* SrCaPd4Sn2 [P-6m2], In substituting for Sn, 1 in 8: PBEsol+DMFT largest lasting magnetic moment of any d shell in the paramagnetic regime 0.005 μB, max. d-shell μ_inst 0.568 μB
* MnFeCo2 [I-4m2]: PBEsol+DMFT largest lasting magnetic moment of any d shell in the paramagnetic regime 1.462 μB, max. d-shell μ_inst 2.489 μB